First-principles data

Within PBEsol at r2SCAN's lattice, the complex formed by a N-for-P substitution and a Si-for-Ga substitution in zinc-blende GaP (q = -1, point group Cs) is found to have a bond length r(N–Si) at the defect centre (64-site cell, one-point Brillouin-zone sampling) of 1.742 angstrom.